DFT results

Within TM, a neutral C vacancy in MgY2ScC in P4/mmm (30-atom cell) is found to have a DOS within ~0.4 eV of E_F of 0.895 states/eV per atom.
Within DFT-PBEsol, a Ge-for-Si substitution (Ge_Si) in tetragonal HfRh₄Zn₂Si in No. 123 (1 of 4 replaced) is found to have a DOS within ~0.4 eV of E_F of 0.249 states/eV per atom.